loss of one F atom from adsorbed MoF₃ to the Mo(111) surface, leaving MoF₂* and F*; RPBE//rev-vdW-DF2 (remark: this method puts whole depositions too far uphill); reaction energy (each species adsorbed separately) -0.10 eV
reaction Cu(dmap)2* → Cu(CH3N(CH3)CH2CH(CH2)O)(dmap)* + H* on Al-terminated θ-CuAl2(001) precovered with 1.6 dmap per nm², 1.83 nm² cell, dmap: 1-dimethylamino-2-propoxide; harmonic transition-state theory on r2SCAN+rVV10//rev-vdW-DF2 (remark: the same calculation in rev-vdW-DF2 missed its lab check on clean surfaces' barriers; the surface itself rearranges; the layer rearranges into a higher form than its reference, and a lower one may exist; a lower path, on which other bonds change too, may exist; may be too fast, as any rise to the separated fragments isn't counted); log10 of the reaction probability per collision from the gas (300 °C, if the layer doesn't block it) 0.0